Computed values

Q: What does r²SCAN+rVV10//rev-vdW-DF2 give for the elementary step CHNH* + * → CNH* + H* on Mo(111) (remark: the same calculation in rev-vdW-DF2 missed its lab check)?
A: The reaction barrier measured from the adsorbed reactant is 0.32 eV.

Q: What does rev-vdW-DF2 give for SiHN(C(CH₃)(NCH₃))(CH₃)* → SiN(C(CH₃)(NCH₃))(CH₃)* + H* on the Ni/Si-terminated NiSi(111) surface (remark: this method missed its lab check; the surface itself rearranges)?
A: The reaction barrier measured from the adsorbed reactant is 0.08 eV.

Task: estimate the rev-vdW-DF2 result for NbCl₅* → NbCl₄* + Cl* on the Si-terminated NbSi₂(101̄2) surface (remark: this method missed its lab check; the surface itself rearranges; it probably has a faster way to split).
Answer: reaction barrier measured from the adsorbed reactant 0.36 eV and energy of the activated complex relative to the reactant in the gas phase -2.22 eV

Q: What does optB88-vdW//rev-vdW-DF2 give for the reaction Pt(CH3)2(cod)* → Pt(CH2)(CH3)(cod)* + H* on Si-terminated PtSi(011) (axes b < a < c) (cod: 1,5-cyclooctadiene) (remark: the same calculation in rev-vdW-DF2 missed its lab check; it probably has a faster way to split)?
A: The reaction barrier measured from the adsorbed reactant is 1.25 eV and the energy of the activated complex relative to the reactant in the gas phase is -0.88 eV.

Task: estimate the rev-vdW-DF2 result for the reaction SiH2N(CH3)2* → N(CH3)2* + SiH2* on Si-terminated tetragonal MoSi2(112) (remark: this method missed its lab check).
Answer: reaction barrier measured from the adsorbed reactant 0.43 eV

Task: estimate the RPBE//rev-vdW-DF2 result for the elementary step CCHCHCCHO* + * → CCHCHCCO* + H* on Rh(211).
Answer: reaction barrier measured from the adsorbed reactant 1.01 eV

Task: estimate the optB88-vdW//rev-vdW-DF2 result for the elementary step BHF* + * → BH* + F* on Ir(111) (remark: the same calculation in rev-vdW-DF2 missed its lab check; only an estimate, as no saddle converged).
Answer: reaction barrier measured from the adsorbed reactant 0.96 eV

Q: What does optB88-vdW//rev-vdW-DF2 give for the reaction SiH* → H* + Si* on Ru/Si-terminated CsCl-type RuSi(110) (remark: the same calculation in rev-vdW-DF2 missed its lab check)?
A: The reaction barrier measured from the adsorbed reactant is 0.46 eV.

Task: estimate the optB88-vdW//rev-vdW-DF2 result for AlBrI₃(ads) → AlBrI₂(ads) + I(ads) on Al-terminated γ-TiAl(110) (remark: the same calculation in rev-vdW-DF2 missed its lab check).
Answer: reaction barrier measured from the adsorbed reactant 0.03 eV

Q: What does optB88-vdW//rev-vdW-DF2 give for the elementary step BHCl* + * → BCl* + H* on W(110) (remark: the same calculation in rev-vdW-DF2 missed its lab check)?
A: The reaction barrier measured from the adsorbed reactant is 0.23 eV.

Q: What does RPBE//rev-vdW-DF2 give for loss of one H atom from adsorbed HCHO to the surface, forming HCO* and H*, on Si-terminated WSi₂(112) in the tetragonal phase?
A: The reaction barrier measured from the adsorbed reactant is 1.26 eV and the energy of the activated complex relative to the reactant in the gas phase is -0.01 eV.

Q: What does rev-vdW-DF2 give for *CH₃NC → *CH₂NC + *H on the Al/Ir-terminated IrAl(110) facet (remark: this method missed its lab check)?
A: The reaction barrier measured from the adsorbed reactant is 1.18 eV.